At the transition-state theory on rev-vdW-DF2//r²SCAN+rVV10 level, the reaction O-WF5* + tBuOH → O-WF4(OtBu)* + HF (co-reactant's ligand exchange; following O-H* + WF6 → O-WF5* + HF; the grafted W is bonded to one O of the surface) on α-cristobalite SiO2(101) with 4.9 single silanols per nm² (1.63 nm² cell) (remark: r2SCAN+rVV10 missed its lab check on barriers; a higher saddle may lie on the way) shows a log10 of the rate constant of crossing the barrier in s⁻¹ (from the adsorbed state, 100 °C) of -1.5, a log10 of the rate constant of crossing the barrier in s⁻¹ (from the adsorbed state, 200 °C) of 1.3, a log10 of the rate constant of crossing the barrier in s⁻¹ (from the adsorbed state, 300 °C) of 3.2 and a log10 of the rate constant of crossing the barrier in s⁻¹ (from the adsorbed state, 400 °C) of 4.5.